Calculated properties

## cubic C (Fd-3m, cubic), F substitutional, defect charge +2, spin moment 1 μB, 1×10²⁰ defects per cm³, phonon-electron scattering not included
PBEsol (partly with r2SCAN force constants) + T-matrix and Boltzmann transport results
remark: the same calculation in r2SCAN missed its lab check on dopants that give free carriers; leaves out scattering by the defect's spin or reorientation; from a small supercell, whose images affect the defect strongly; rough, as a distortion around the defect is nearly unstable; rough, as it relaxed to another structure than r2SCAN's; that move may be an artifact of one k-point
phonon thermal conductivity degradation (T = 300 K): 73 %
increase in thermal resistivity at 300 K: 1.2 m K/kW

## interstitial In inside the layer in free-standing monolayer InSe
rev-vdW-DF2 results
remark: the same atoms are lower as another defect; such values missed their lab check
ε(+1/0) − Ev: 1.13 eV
Ec − ε(+1/0): 0.33 eV
ε(+1/0) vs. vacuum: -5.03 eV
ε(0/−1) − Ev: 1.54 eV
Ec − ε(0/−1): -0.07 eV
ε(0/-1) vs. vacuum: -4.62 eV

## gas-phase dissociative electron attachment e⁻ + Zr(MeCp)Me(OMe) → Zr(MeCp)(OMe)⁻ + CH3
B2GP-PLYP-D3(BJ)//ωB97X-D3(BJ) results
remark: not checked against measurements; a ground state's spin is unsure; spin-contaminated
0 K thermochemical limit for the reaction: 2.77 eV

## reaction SiH3N(CH3)2* → SiH2N(CH3)2* + H* on Si-terminated ZrSi2(021) (axes c < a < b)
r2SCAN+rVV10//rev-vdW-DF2 results
remark: not checked against measurements
reaction energy E_rxn, non-interacting separate adsorbates: -0.90 eV

## CH3OH* → CH3* + OH* on Ru(10-15)
harmonic transition-state theory on rev-vdW-DF2 results
remark: this method missed its lab check on barriers; a lower path, on which other bonds change too, may exist
log₁₀ of the forward rate constant kf (s⁻¹) at 200 °C: 1.6
log₁₀ of the forward rate constant kf (s⁻¹) at 300 °C: 3.5
log₁₀ of the forward rate constant kf (s⁻¹) at 400 °C: 4.9
log₁₀(k_−1/s⁻¹), reverse step, per site with θ = 1 for each reacting adsorbate, T = 300 °C: -9.1
log₁₀ of the surface reaction probability per collision from the gas phase at 300 °C: -4.1

## elementary step CHCHCHCH* → CHCHCH* + CH* on TiN(100) with mixed N/Ti termination
rev-vdW-DF2 results
C–C distance at the transition state (breaking bond): 2.29 Å
ν‡ (magnitude of the imaginary frequency, fixed slab): 172 cm-1
Bader charge on the adsorbate in the transition state (net): -0.47 e
E_ZPE(TS) − E_ZPE(IS): -0.04 eV

## Sb substituting for Si at the coincidence interface of tetragonal WSi2(110) with Ti-terminated TiN(111), one solute atom per 0.71 nm², matched at 4:9 surface cells, rotated by 0.2°, TiN strained by 1.2% and 0.4%
DFT (PBEsol) results
remark: not checked against measurements; an idealized interface, with no sites tried inside the TiN
lowest segregation energy, referenced to a substitutional site in bulk WSi2 (negative values favour segregation): -0.81 eV

## amorphous In-Ga-Zn oxide (In:Ga:Zn = 1:3:2), Ga atom (bonded to 5 O; 3.66 Å from the defect) at an O vacancy holding one H (charge -1; as H on metal; the missing O was bonded to 3 Ga and 1 Zn; nearest metals Ga at 2.0 Å, Ga at 2.2 Å, Ga at 2.4 Å, Zn at 2.4 Å and Ga at 3.0 Å)
LAK on r2SCAN geometries results
remark: such values missed their lab check; a learned potential made the glass; it may ionize in a larger cell; metals trap two of the electrons, and in HSE06 such forms are almost never as stable as charge +1; includes a lasting rearrangement of the glass
quadrupole interaction constant C_Q of the ⁷¹Ga nucleus: -9.9 MHz

## CHCHC on Al-terminated θ-CuAl2(001)
RPBE//rev-vdW-DF2 results
remark: the same calculation in rev-vdW-DF2 missed its lab check
formation energy (reference species: CH4(g), H2(g)): 4.37 eV

## zinc-blende GaAs (F-43m), B on As's site, charge -2, no free-carrier scattering, 1e20 defects/cm³
r2SCAN + T-matrix and Boltzmann transport results
remark: this method missed its lab check on dopants that give free carriers; the defect's scattering is probably a little low
phonon thermal conductivity at 300 K with defect-induced force-constant changes but no mass difference: 34.5 W/(m K)

## 5-layer stack of BN in Ab Bc Ca Ab Ba stacking, site order: bottom to top, uppercase = anion
rev-vdW-DF2 with spin-orbit coupling results
remark: not checked against measurements
average electrostatic potential at the atoms of layer 2 relative to those of layer 1 (layers numbered from the bottom): 163.0 mV
average electrostatic potential at the atoms of layer 3 relative to those of layer 2 (layers numbered from the bottom): 142.9 mV
average electrostatic potential at the atoms of layer 4 relative to those of layer 3 (layers numbered from the bottom): 138.0 mV
average electrostatic potential at the atoms of layer 5 relative to those of layer 4 (layers numbered from the bottom): -24.3 mV

## gas-phase reaction Fe(CO)4(SMe2) → Fe(CO)4 + Me2S
a collision-limit estimate on ωB97M(2)//PBE0-D3(BJ) results
remark: not checked against measurements; far from the other functionals; a ground state's spin is unsure
log₁₀ of the upper-bound high-pressure-limit rate coefficient in s⁻¹ at 200 °C: -4.3
log₁₀ of the upper-bound high-pressure-limit rate coefficient in s⁻¹ at 300 °C: -0.1
log₁₀ of the upper-bound high-pressure-limit rate coefficient in s⁻¹ at 400 °C: 2.9

## β-Si3N4 (P63/m), vanadium (V, which isn't a vacancy) on Si's site, net spin 0 μB at charge +1 and 1 μB at charge 0
HISS results
remark: such barriers missed their lab check, and real ones can be far lower
classical h⁺ capture barrier (CCD curve crossing, q_initial = 0): 0.05 eV
Marcus-theory energy barrier to hole capture, initial charge 0: 0.04 eV

## the reaction CH3CH2CH2* → CH3CH2CH* + H* on Si-terminated C49-TiSi2(021) (axes a < c < b)
harmonic transition-state theory on optB88-vdW//rev-vdW-DF2 results
remark: the same calculation in rev-vdW-DF2 missed its lab check on barriers
log₁₀ of the forward rate constant kf (s⁻¹) at 200 °C: 4.1
log₁₀ of the forward rate constant kf (s⁻¹) at 300 °C: 5.6
log₁₀ of the forward rate constant kf (s⁻¹) at 400 °C: 6.7
log₁₀(k_−1/s⁻¹), reverse step, per site with θ = 1 for each reacting adsorbate, T = 300 °C: 8.6

## interstitial H in amorphous InGaZnO4 of low density (5.53 g/cm³), 168-atom sample no. 8
DD-PBE0 + transition-state theory with r2SCAN prefactors results
remark: a learned potential made the glass; the activation energy is too high, to judge by measurements
log10 of the defect diffusion coefficient in cm²/s for charge state +1 at 100 °C: -20.5
log10 of the defect diffusion coefficient in cm²/s for charge state +1 at 200 °C: -16.3
log10 of the defect diffusion coefficient in cm²/s for charge state +1 at 300 °C: -13.6
log10 of the defect diffusion coefficient in cm²/s for charge state +1 at 400 °C: -11.7

## HF2⁻-mediated Si–O bond scission in the SiO2 model cluster Si(OH)3-OSi(OH)3 in water, 3 additional explicit water molecules, 1 M etchant, associative mechanism
ωB97M-V/SMD//B3LYP-D4 results
remark: this method missed its lab check; the change with temperature is unreliable
largest free energy barrier at 80 °C measured from the reactants or any preceding minimum: 51.5 kJ mol⁻¹
log10(k_Eyring/s⁻¹) per bond at 80 °C with 1 mol/L etchant: 5.2

## bcc W(100) surface with one F adatom per surface cell, 161 Å² surface supercell
DFT (r2SCAN) results
remark: not checked against measurements; the bare face reconstructs in this cell
share of surface-reflected electrons that conserve k∥: 0.77
electron band-switching probability on reflection: 0.32

## Cl on O's site in amorphous In-Zn oxide (In:Zn = 1:3), at an O site originally bonded to Zn at 2.02 Å, In at 2.11 Å, In at 2.11 Å, In at 2.45 Å, Fermi level at the conduction band minimum, against ½Cl2 and ½O2
DFT (r2SCAN) results
remark: a learned potential made the glass; not checked against measurements; one site in one model
ΔEf (charge +1): 1.50 eV

## α-cristobalite SiO2(101) with 4.9 Q3 silanols (single Si-OH) per nm², reaction Mg-O-H* + HfCl4 → Mg-O-HfCl3* + HCl (next cycle's ligand exchange; following O-H* + MgCp2 → O-Mg(C5H5)* + CpH and then O-Mg(C5H5)* + H2O → O-Mg(OH)* + CpH; the grafted Mg is bonded to two O and one OH of the surface), 1.63 nm² surface cell
ωB97M-V//r2SCAN+rVV10 results
remark: not checked against measurements; the reference surface relaxed to a lower form
overall reaction energy at the best site found, separated reactants to separated products: -0.27 eV

## breaking of the Hf-O bond in a cluster model of HfO2, Hf(OH)3-OHf(OH)3, on reaction with HCl in the aqueous phase, 3 additional explicit water molecules, 1 M preassociated etchant, incoming ligand binds to the metal first
LC-ωPBE-D3(BJ)/SMD//B3LYP-D4 results
remark: this method missed its lab check; includes the metal's uptake of water; the metal may hold too few waters; forms with a further bridge, which can be much lower, were left out
Gibbs free energy of the reactant complex relative to the separated reactants at 25 °C: -113.2 kJ mol⁻¹
ΔG of TS1 for Hf-Cl bond formation at 25 °C with respect to the separate reactants: -99.6 kJ mol⁻¹
ΔG(INT) relative to isolated reactants (bond unbroken, new metal-bound group other than H₂O, T = 25 °C): -143.6 kJ mol⁻¹
ΔG(isolated reactants → transition state 2) for cleavage of the Hf–O bond at 25 °C: -86.5 kJ mol⁻¹
relative Gibbs energy of the post-reaction complex (25 °C, separated reactants as zero): -97.4 kJ mol⁻¹

## the reaction OH* → H* + O* on Si-terminated tetragonal MoSi2(112) precovered with 14.5 O per nm², 1.24 nm² cell
harmonic transition-state theory on optB88-vdW//rev-vdW-DF2 results
remark: the same calculation in rev-vdW-DF2 missed its lab check on clean surfaces' barriers; the surface itself rearranges; the layer has a lower arrangement that the search missed; counts from the reactant's rearranged layer; the top may be too high, as its layer is in a higher form than the reactant's; may include a further rebuilding of the surface
log₁₀(k_−1/s⁻¹), reverse step, per site with θ = 1 for each reacting adsorbate, T = 300 °C: -1.4

## a shorted capacitor of polar (Pca21) Hf0.5Zr0.5O2 (001) between Ti-ended TiN(111) electrodes, 8 cation planes thick, ordered alloy, rock-salt TiN strained to fit the film, abrupt single-domain model, polarization counted from cubic fluorite, with 1/6 O added for each outermost cation at its top interface
spin-polarized r2SCAN+rVV10 on geometries relaxed without spin results
remark: not checked against measurements
energy difference between polarization states (up minus down): 0.01 J/m^2

## clean α-Al2O3(0001), surface Al atom (bonded to 3 O, and to N of the adsorbate; 0.4 Å above the adsorbate-free surface's top heavy atom; one of 2 alike) beside the adsorbed product of the step Hf(NEtMe)4 → Hf(NEtMe)3* + NEtMe*, 0.73 nm⁻² coverage
r2SCAN ΔSCF on r2SCAN+rVV10 geometries results
remark: its lab check passed, but had no case like this; its calibration, in a metal, may not carry over; the product may have lower forms
Al 2p3/2 binding energy (referenced to the vacuum level of the adsorbate-free surface, calibrated to one measured line): 78.12 eV

## the gas-phase dissociation AlCp → Al + Cp
r2SCAN-D4//ωB97X-D3(BJ) results
remark: not checked against measurements
bond dissociation energy (BDE) at 0 K: 3.90 eV

## amorphous HfO2 with 6.7 OH per nm², reaction MoO2Cl2 → MoO2Cl* + Cl* at a full inhibitor layer of butylphosphonic acid (bound by BuPO3H2 + OH* → PC4H10O3* + H2O; 3.3 per nm²), 1.19 nm² cell
r2SCAN+rVV10 results
remark: an unconfirmed saddle; one patch of a glass that a learned potential made
net Bader charge of the reacting O atom at the TS: -1.29 e
net Bader charge of the reacting Hf atom at the TS: 2.69 e
net Bader charge of the reacting Mo atom at the TS: 2.61 e
net Bader charge of the reacting Cl atom at the TS: -0.70 e

## orthorhombic La1 Te2 (Pma2, orthorhombic), cell setting with b < a < c
DFT (r2SCAN) results
remark: without dispersion, so weakly bound layers or chains may lie too far apart
lattice parameter a: 9.239 Å
cell length b: 4.576 Å
c-axis length: 9.258 Å

## the product complex of the gas-phase protolysis Ir(MeCp)(chd) + CH3OH → Ir(CH3O)(chd) + MeCpH, singlet; MeCpH: 1-methylcyclopentadiene, chd: 1,3-cyclohexadiene
ωB97M-V//ωB97X-D3(BJ) results
remark: not checked against measurements
ΔH_298 with respect to the isolated reactants: 89.1 kJ mol⁻¹

## polar Pca2₁ Hf0.5Zr0.5O2 containing Yb on 12.5% of cation sites together with compensating O-site vacancies on 3.12% of O sites, zero pressure, single Hf14Zr14Yb4O62 SQS realization, uniform (no nucleation or domain walls) switching through the tetragonal phase
HSE06 on r2SCAN+rVV10 geometries results
remark: not checked against measurements; the reversed state isn't stable
barrier height to the tetragonal (t) phase: 22.0 meV per formula unit

## HfZrO4 (P-1), Na on Zr's site, an ordered alloy, in the growth that favours it most, with chemical potentials relative to the elements of -2.29 eV for Na and -9.04 eV for Zr
r2SCAN with HSE06 band edges results
remark: an unsure finite-size correction; not checked against measurements
E_form at the VBM (q = -3): 9.03 eV
E_form (EF at midgap): 0.96 eV

## reactant-side complex (gas-phase ligand exchange, NbI5 + AlCl3 → NbClI4 + AlCl2I), spin-zero state
ωB97X-D3(BJ) results
Nb–I separation for the bond that undergoes scission in the reaction: 2.82 Å
Nb–I Mayer BO (bond cleaved in the reaction): 0.81
Al–Cl separation for the bond that undergoes scission in the reaction: 2.11 Å
Al–Cl Mayer BO (bond cleaved in the reaction): 1.11
niobium–chlorine distance for the bond that the reaction forms: 4.35 Å
Mayer bond order of the Nb–Cl bond formed in the reaction: 0.02

## Si-O bond breaking by HF(aq) plus H3O⁺(aq) in SiO2 modeled as a Si(OSiH3)(OH)2-OSiH3 cluster, 3 additional explicit water molecules, 1 M preassociated etchant, associative pathway
PBE0-D3(BJ)/SMD//B3LYP-D4 results
remark: this method missed its lab check
Gibbs free energy of the reactant complex relative to the separated reactants at 25 °C: 27.1 kJ mol⁻¹
G_rel of the 1st TS (Si–F formation with 3-fold H transfer, 25 °C, separated reactants as reference): 72.6 kJ mol⁻¹
G(first intermediate, adduct) − G(separated reactants) at 25 °C: 26.8 kJ mol⁻¹
ΔG of TS2 vs. separated reactants (H transfer, 25 °C): 55.5 kJ mol⁻¹
free energy of intermediate 2 (an adduct) with respect to the isolated reactants at 25 °C: 48.4 kJ mol⁻¹
ΔG(TS3, H transfer) vs. separated reactants at 25 °C: 47.9 kJ mol⁻¹

## Si(100)-2×1:H, with a single H on every dimer atom, reaction Si-H* + MoCl5 → Si-MoCl4* + HCl, A = 1.18 nm², P = 10 Pa
transition-state theory on r2SCAN+rVV10 results
remark: this method missed its lab check on sticking probabilities; with estimated vibrations
log10 of the net rate per site in s⁻¹ at 150 °C, ignoring competing reactions: -0.8
log10 of the net rate per site in s⁻¹ at 250 °C, ignoring competing reactions: -0.7
log10 of the net rate per site in s⁻¹ at 350 °C, ignoring competing reactions: -0.6
log10 of the net rate per site in s⁻¹ at 450 °C, ignoring competing reactions: -0.5